Computed values

a-InGaZnO$_{4}$ at a low density of 5.24 g/cm³, In atom (bonded to 5 O at 2.05 to 2.23 Å), quenched, defect-free, sample ID 3 / HSE06 on r²SCAN geometries (remark: such values missed their lab check, which had only other elements; a learned potential made the glass) / quadrupole coupling constant C_Q of ¹¹⁵In: -281 MHz